| formula | symmetry | case | method | remark | result |
|---|---|---|---|---|---|
| Al<sub>2</sub>CoFe<sub>4</sub> | R-3m | neutral Fe-on-Co antisite (Fe<sub>Co</sub>), 28-atom host supercell, chemical potentials taken from the elemental phases | DFT-LDA | doubtful: it includes the strain energy of another functional's geometry | defect formation energy 0.47 eV |
| GeO<sub>4</sub>V | I-4 | - | GGA-PBEsol | - | DOS near E<sub>F</sub> (about ±0.4 eV) 0.368 states/eV per atom; spin polarization ratio near the Fermi energy 90.14 %; largest local spin magnetic moment μ<sub>spin</sub> 0.738 μ_B |
| AlAu<sub>4</sub>Mg<sub>2</sub>Sr | R-3m | neutral Al self-interstitial (Al<sub>i</sub>), 32-atom host supercell, chemical potentials taken from the elemental phases | r²SCAN | - | defect formation energy 0.34 eV |
| YPd2Sn | Fm-3m | (110) surface, 9.5 Å film | HSE | doubtful: it includes the strain energy of another functional's geometry | surface formation energy 1.07 J m-2 |
| O<sub>4</sub>SiTi (010) | Cmmm | d<sub>slab</sub> = 6.3 Å | r²SCAN | - | computed band gap 1.85 eV |
| AlC<sub>2</sub>HfNb<sub>2</sub> | P6<sub>3</sub>/mmc | neutral O in an interstitial position (O<sub>i</sub>), cell size N<sub>atoms</sub> = 48 | HSE12s | - | DOS near E<sub>F</sub> (about ±0.4 eV) 0.258 states/eV per atom |
| Fe<sub>2</sub>Si<sub>2</sub>Tm | I4/mmm | - | GGA-PBEsol | - | heat of formation -0.66 eV per atom |
| AlB<sub>2</sub> | P6/mmm | substitutional Co on the Al site (Co<sub>Al</sub>), 1/18 substitution | MS0 | doubtful: the run may have ended in a false, metastable or unconverged electronic or spin state | DOS near E<sub>F</sub> (about ±0.4 eV) 0.155 states/eV per atom; total spin magnetic moment of the cell 0.002 μ_B; largest local spin magnetic moment μ<sub>spin</sub> 0.002 μ_B |
| GeIr<sub>3</sub> | I4/mcm | - | r²SCAN | - | DOS near E<sub>F</sub> (about ±0.4 eV) 0.572 states/eV per atom |
| TiTaNb2N4 | P4mm | (110) surface, 4.3 Å film | GGA-PBEsol | - | WF 3.17 eV |
| BaSi2 | C2/m | Ge substituting for Si (site 2 of 2), 1 in 16 | DFT-LDA | doubtful: the average over energy may be far from the value at the Fermi level itself, and can even change the other way | DOS near E<sub>F</sub> (about ±0.4 eV) 0.423 states/eV per atom |
| GeSi<sub>3</sub>VW (110) | P4mm | d<sub>slab</sub> = 11.3 Å | rMS-RPBEl | - | DOS near E<sub>F</sub> (about ±0.2 eV) 0.599 states/eV per atom |
| Ga<sub>19</sub>N<sub>9</sub>P<sub>12</sub>Pb<sub>2</sub> | Cm | dopant pair: middle | r²SCAN-L | doubtful: it includes the strain energy of another functional's geometry | pair interaction energy (negative = attractive) -0.323 eV |
| Co4Ga3Ge | P4/mmm | - | PET-OMat-S (machine-learned potential) | - | atomic volume 12.1 Å³ per atom |
| Cd<sub>7</sub>Hg<sub>2</sub>S<sub>4</sub>Se<sub>6</sub>Zn | Cm | - | r²SCAN | - | crystallographic density D<sub>x</sub> 5.711 g/cm³; average nearest-neighbor distance ⟨d<sub>NN</sub>⟩ 2.557 Å; cell length a 34.69 Å; unit-cell parameter b 4.241 Å; lattice parameter c 7.353 Å; angle β between the conventional lattice vectors a and c 94.03 ° |
| As<sub>2</sub>LaPd<sub>7</sub> | I4/mmm | - | MACE-MPA-0 (machine-learned potential) | without LO-TO splitting | highest optical phonon frequency at Γ 184 cm⁻¹ |